First-principles data

rhombohedral ordered Cd₀.₂Hg₀.₄Zn₀.₄O (space group #160) | SevenNet-0 (machine-learned potential) | bulk modulus: 100 GPa
2H-MoTe₂, -1.5% uniaxial strain along [1-100] | LDA | calculated band gap: 0.64 eV [measured: unstrained MoTe2 (P63/mmc): band gap 1.0 eV (single crystal, resistivity versus temperature)]
hexagonal Ir₃Co₂Ti₃ (space group #189), -3.6% uniaxial strain along [0001] | HSE06 | calculated band gap: 0.00 eV
monoclinic ordered SrNiRuSi₁.₅Ge₀.₅ (space group #5) | HSE06 | calculated band gap: 0.00 eV
CdPbSn2Te4 (space group P2/m) | PET-OMAD-S (machine-learned potential) | lowest optical phonon at the zone centre (negative if imaginary): 23.58 cm⁻¹
tetragonal MgBaAsBr (space group #129) | MS2 | calculated band gap: 1.46 eV
orthorhombic InAgSSe (space group #24) | PBEsol | lowest optical phonon at the zone centre (negative if imaginary): 20.58 cm⁻¹ | mean lattice thermal conductivity at 300 K: 1.068 W/(m K) | mean lattice thermal conductivity at 300 K with a single isotope of each element: 1.070 W/(m K)
tetragonal ZnAu₂Cl₄ (space group #82) | HISS | calculated band gap: 2.76 eV